DFT results

When LuSe3 (space group Cmcm, no. 63) is calculated with r2SCAN+rVV10, the energy of formation is -1.28 eV/atom.

We ran r2SCAN+U on Fe2ZnGeO6 (space group R3, no. 146) and found that its energy of formation is -1.75 eV/atom.

We ran r²SCAN on Th3AgAsO5 (space group P4/nmm, no. 129) and found that its energy of formation is -3.33 eV/atom.

We ran r2SCAN+rVV10 on Pb4BaSe5 (space group I4/m, no. 87) and found that its energy of formation is -1.00 eV/atom.

We ran r2SCAN+D4 on C3HSe (space group Cmcm, no. 63) and found that its energy of formation is 0.29 eV/atom.

When Na2Ca(CO3)2 (space group P1) is calculated with PBEsol, the energy of formation is -2.03 eV/atom.

When Li2RhP2 (space group P4/mbm) is calculated with r²SCAN, the energy of formation is -0.86 eV/atom.

We ran r²SCAN on Li2Si3B2O10 (space group P3121, no. 152) and found that its energy of formation is -2.77 eV/atom.

When SrB12H12 (space group P31c, no. 159) is calculated with r²SCAN, the energy of formation is -0.39 eV/atom.

We ran r²SCAN on IrGeP (space group P213, no. 198) and found that its energy of formation is -0.26 eV/atom.

When HgPbBr4 (space group C2/m, no. 12) is calculated with optB86b-vdW, the energy of formation is -0.64 eV/atom.

We ran HSE06 on BiLiCs2F6 (space group Fm-3m, no. 225) and found that its energy of formation is -2.70 eV/atom.